DFT-LDA gives a neutral In monovacancy (next to 4 P) in In4GaP4As (I-4m2, no. 119) (30-atom supercell, referenced to the pure elements) (remark: doubtful: it includes the strain energy of another functional's geometry) an energy of formation of 4.51 eV. HSE03 predicts that the (010) surface of InGa2BAs4 (Cm) (7.8 Å film) has an ionization energy of 5.30 eV. DFT-LDA gives Sc2Mo2BC2 (P1, no. 1) (remark: doubtful: it includes the strain energy of another functional's geometry) a heat of formation of -0.39 eV atom⁻¹. In the lab, Al0.5In0.5N (alloy, wurtzite, P63mc) shows an optical gap of 2.56 eV (film, sputtered on sapphire, degenerate n-type 10^20-10^21 cm-3, Burstein-Moss shifted). HSE06 hybrid DFT predicts that C substituting for N (site 3 of 8) in InAlN2 (Pm) (1 in 16) (remark: doubtful) has a calculated widest band gap in the vicinity of the Fermi level of 1.076 eV. HSEsol gives the (001) surface of Pd2Au2AgCu2 (C2/m) (11.8 Å film) (remark: doubtful: it includes the strain energy of another functional's geometry) a γ_surf of 1.50 J m⁻². rev-vdW-DF2 gives a 2D slab of NbTeSeI2 (C2/m, no. 12) (1-layer-thick film) a calculated band gap E_g of 1.00 eV. PBEsol+DMFT predicts that CoPd2Ni2 intermetallic (I4/mmm, no. 139) has a largest screened d-shell local moment in the paramagnetic phase of 1.844 μ_B and a largest instantaneous d-shell magnetic moment of 1.968 μ_B. Experimentally, Pd5Te (phase not stated) has a band gap of 0 eV (a metal, no gap). HSEsol gives the palladium telluride Pd5Te (C2/m, no. 12) a calculated band gap E_g of 0.00 eV.